Computed values

DFT (PBEsol) gives the (597) face of CoSi2 (fluorite structure, unreconstructed, vicinal to (111), terraces terminated by a complete Si-Co-Si trilayer, third most stable edge termination in PBEsol at mid-range chemical potentials, lowest-coordinated atom 4-fold Co, Si deficit of 1 per period relative to bulk plus terraces) (remark: not checked against measurements) a γ_surf (chemical potentials midway between the pure elements' limits) of 2.11 J/m^2.
rev-vdW-DF2 predicts that the band of the C-H stretch of CH3 bonded to three Mo (one mode per cell) at the reacting site after the step AlMe2(OiPr) → AlMe(OiPr)* + Me* on bare (110)-oriented Mo (1.1 nm² supercell) (remark: such values missed their lab check in r2SCAN+rVV10; the product may have lower forms) has an ω_harm of 2793 cm-1.
ωB97M-V/C-PCM//B3LYP-D4 predicts that cleavage of the In-O bond of an In(OH)2(H2O)-OZn(OH)(H2O)2 model cluster (oxide of In, Ga, Zn or Sn, e.g. IGZO, ITO) by the anion HF2⁻ in water (extra explicit waters: 3, etchant: 1 M, path: new group binds to the metal first) (remark: this method missed its lab check; includes the metal's uptake of water; the metal may hold too few waters; forms with a further bridge, which can be much lower, were left out) has a ΔG(separated reactants → product complex) at 25 °C of -51.0 kJ/mol.
a mean-field microkinetic model on optB88-vdW//rev-vdW-DF2 (worse than guessing on published processes) predicts that thermal atomic layer deposition of MoSi2 on the Si-terminated (10-11) surface of hexagonal MoSi2 using MoF6 followed by SiH2I2 (doses: 10 Pa for 2 s then 100 Pa for 10 s, with 5 s purges) (remark: this model missed its lab check; some by-products' volatility is assumed; saturation is unsure, as dense layers rebuild the surface; no growth of MoSi2, with solid MoI2 favoured; that may be false, as this functional puts deposition too far uphill) has a net per-cycle Mo growth at 100 °C of 0.00 atoms/nm², a net per-cycle Si growth at 100 °C of 0.00 atoms/nm², a net per-cycle Mo growth at 200 °C of 0.00 atoms/nm² and a net per-cycle Si growth at 200 °C of 0.00 atoms/nm².
binary-encounter-Bethe (BEB) theory on G0W0 levels//ωB97X-D3(BJ) gives gaseous AlCl(NMe2) (name: chloro(dimethylamido)aluminium) (remark: this method missed its lab check) a peak electron-impact TICS of 15.2 Å².
RPBE on r2SCAN geometries gives migration of the iron interstitial in cubic Mo3Si (Pm-3n, no. 223) (remark: not checked against measurements) an activation energy for migration in three dimensions of 0.90 eV and a highest saddle-point energy along the Fe diffusion path relative to bulk Fe of 5.43 eV.
r2SCAN on r2SCAN+rVV10 geometries predicts that an F atom (bonded to C; accepting an H bond from O; one of 3 alike) of intact adsorbed hexafluorobutadiene on hydroxylated m-ZrO2(-111) slab with 4.5 bridge-bonded OH per nm² of surface (coverage 0.75 × 10¹⁴ cm⁻²) (remark: less sure, as electrons probably drifted into a level that the hole pulls down) has a q_Bader(F) with the core hole (hole charge included) of 0.02 e and a Bader electrons gained by the adsorbate upon core-hole creation (overestimates the charge transfer) of 0.15.
hybrid DFT (HSE06) predicts that a Si(C)-Ti(Si) pair in 4H-SiC (4H polytype, charge +3, spin 1/2, on the quasi-cubic site of C and the quasi-cubic site of Si, about Cs symmetry, nucleus: Si with 4 C at 1.85 to 1.92 Å, 2.81 Å from the atom with the most spin, mean of 2 alike) (remark: the ground state is unsure; the isotropic part lacks core polarization) has a ²⁹Si principal hyperfine coupling constant (smallest in magnitude) of -10.0 MHz, an intermediate-magnitude principal value of the ²⁹Si hyperfine tensor of -10.1 MHz and a largest-magnitude principal value of the ²⁹Si hyperfine tensor of -11.1 MHz.
DFT (r2SCAN) gives a Ge vacancy near the interface of SiO2 on Si0.75Ge0.25(110) strained to Si (2.6 Å into the Si0.75Ge0.25 from interface 2, at a site bonded to 4 Si, Fermi level at the VBM of Si0.75Ge0.25, against Ge) (remark: one site in one model; includes a wider rearrangement of the stack; the defect moves or rebonds away from this site; not converged with the cell's size; not checked against measurements) a formation energy (q = 0) of 3.55 eV.
DFT (r2SCAN) gives an In atom (bonded to 5 O and 1 H; to 5 O without the defect; 1.99 Å from the defect) at an O vacancy with one H 3.5 Å away (charge -1; as H on metal; the missing O was bonded to 2 In and 1 Ga; the metals nearest to the vacant site are In at 1.7 Å, In at 1.8 Å, In at 2.1 Å, In at 3.0 Å and In at 3.6 Å) in amorphous oxide with a metal composition of In:Ga:Zn = 4:1:1 (remark: such values missed their lab check, which had only other elements; a learned potential made the glass; it may ionize in a larger cell; metals trap two of the electrons, and in HSE06 such forms are almost never as stable as charge +1) a ¹¹⁵In NMR quadrupolar coupling parameter C_Q of -139 MHz and an EFG asymmetry parameter η of 0.81.
LAK on r2SCAN geometries predicts that an O atom (bonded to 2 In and 1 Ga; 3.21 Å from the defect) at an O vacancy (charge 0; the missing O was bonded to 3 In and 1 Ga; nearest metals Ga at 1.7 Å, In at 1.9 Å, In at 2.4 Å, In at 2.9 Å and In at 3.5 Å) in amorphous In-Ga-Zn oxide (In:Ga:Zn = 10:1:1) (remark: such values missed their lab check; a learned potential made the glass) has a NQCC C_Q for ¹⁷O of 4.40 MHz.
PBEsol on r2SCAN geometries predicts that La dissolved in cubic RuTi (Pm-3m, no. 221) (chemical-potential range limited by precipitation of the pure elements or by vacancies forming spontaneously, without other compounds as competing phases) (remark: the same calculation in r2SCAN missed its lab check; may not be converged with the cell's size; this route is in doubt) has an equilibrium activation energy Q for diffusion via Ru vacancies in the Ru-rich limit, measured from its lowest-energy site of 9.22 eV and an equilibrium activation energy for diffusion by the Ru vacancy mechanism, relative to its most stable site (Ti-rich limit) of 4.70 eV.